First-principles data

orthorhombic CdMg₃NaP₃ (Pmm2)
functional: PBEsol
volume: 22.4 Å³/atom

hexagonal Co₃SiU₂ (P6₃/mmc), (0001)-plane biaxial strain: +2.4%
functional: BEEF-vdW
magnetic moment: 0.33 μB/atom

orthorhombic Al₂Co₃Mn (Cmmm), at 8 GPa
functional: CHGNet 0.3.0 (machine-learned potential)
volume: 11.1 Å³/atom

rhombohedral Mg₄S₄SeZn (R3m)
functional: SevenNet-0 (machine-learned potential)
formation energy: -1.27 eV/atom

monoclinic Mo₄Se₃Te₅ (Cm)
functional: rev-vdW-DF2
hole mass (harmonic mean over directions): 1.815 m_e

trigonal AsPd₂Te₃ (P3̄m1)
functional: PET-OMat-S (machine-learned potential)
remark: without LO-TO splitting
highest zone-center phonon: 191 cm-1

rhombohedral Br₂Pb₂Se (R3̄m), uniaxial strain ∥ [11̄00]: -3.6%
functional: r2SCAN+rVV10
lattice constant c: 30.05 Å
density: 6.724 g/cm³
mean distance to the nearest neighbour: 3.033 Å
shortest distance from Se to its first shell of neighbours: 3.055 Å
longest distance from Se to its first shell of neighbours: 3.087 Å
mean transverse strain: 1.246 %

trigonal HgIInTe (P3m1), (0001)-plane biaxial strain: +0.8%
functional: HSE06+D3
volume: 37.7 Å³/atom

PbHfSiO5 (C2/c), -1.5% biaxial strain in the (100) plane
functional: PBEsol
theoretical smallest direct gap: 3.537 eV

triclinic C₁₆H₄₈Ge₄In₂P₂ (P1̄)
functional: BLYP+D3(BJ)
theoretical band gap: 3.82 eV

tetragonal FrK₂NbO₄ (I4̄2m), under +4.5% shear between [110] and [001]
functional: B3PW91
theoretical band gap: 5.50 eV

LiSr2AgP2 (Pmmn)
functional: HSE06
theoretical band gap: 1.46 eV